Ba2ZnO3 (space group C2/c), (001) surface, 12.4 Å film / LDA (remark: doubtful: it includes the strain energy of another functional's geometry) / specific surface energy 1.12 J/m2